Calculated properties

crystal & method & remark & harmonic free energy of adsorption at 10 Pa (200 °C) [eV] & harmonic free energy of adsorption at 10 Pa (300 °C) [eV] & harmonic free energy of adsorption at 10 Pa (400 °C) [eV] \\
\hline
N2 adsorbed on Al/Cu-terminated η2-CuAl(001) (axes b < c < a) & r2SCAN+rVV10//rev-vdW-DF2 & the same calculation in rev-vdW-DF2 missed its lab check on binding energies & 0.81 & 1.02 & 1.22 \\